DFT results

| compound | system | theory | remark | (E_final − E_initial)/A [meV/Å^2] |
|---|---|---|---|---|
| ZrS2 monolayer on a polar single-layer CuBiP2S6 substrate | supercell √3×√3 over 1×1, rotated 30°, polar layer adapted to fit, change from the polar dipole pointing away from ZrS2 to pointing toward ZrS2 | HSE06-D3(BJ) on r2SCAN+rVV10 geometries | not checked against measurements; probably too large, from the D3 term | -3.14 |
| bilayer of one GaSe-type AlTe layer on one polar α-In2Se3-type In2S3 layer | 1×1 on 1×1 cells, the polar layer strained to fit, as the polar layer's dipole switches from away from GaSe-type AlTe to toward it | rev-vdW-DF2 | not checked against measurements; rough, as the gap is nearly or fully closed; sensitive to the choice of valence shells | 3.24 |